Simulation summary

r²SCAN+rVV10 run on free-standing (100) slab of polar orthorhombic (Pca21) HfO2 with 7 cation layers, without surface passivation, polar axis along [001] (remark: not checked against measurements) finished: tensile (+) or compressive (−) surface stress along the cell's 5.01 Å axis = 1.36 N/m, transverse surface stress (90° to the 5.01 Å cell axis, tensile > 0) = 1.14 N/m, magnitude of the shear component of the surface stress along the 5.01 Å axis = 0.02 N/m